Task: estimate the HSE06 result for Ga substituting for Mg in MgZnSe2 [P3m1] (11.1% Ga).
Answer: calculated largest energy gap near the Fermi level 2.099 eV, calculated gap between the highest occupied and lowest unoccupied levels 0.000 eV and maximum atom-resolved spin moment 0.168 Bohr magnetons

Q: What does HSE06 give for an aluminum dopant on an indium site (AlIn) (site 2 of 3) in In6As5N [P31m, no. 157] (substitution level 1/18)?
A: The calculated largest energy gap near the Fermi level is 0.246 eV and the calculated gap between the highest occupied and lowest unoccupied levels is 0.246 eV.

Task: estimate the PBEsol result for a neutral vacancy on the aluminum sublattice (VAl) in MgGaAlO4 [Imma, no. 74] (28-atom supercell).
Answer: calculated largest energy gap near the Fermi level 3.136 eV and calculated gap between the highest occupied and lowest unoccupied levels 0.000 eV

Task: estimate the PBE0 result for neutral phosphorus on the indium site (PIn) (site 2 of 3) in In3Ga2AlP6 [P3m1, no. 156] (36-atom supercell) (remark: doubtful).
Answer: calculated largest energy gap near the Fermi level 1.075 eV and calculated gap between the highest occupied and lowest unoccupied levels 1.075 eV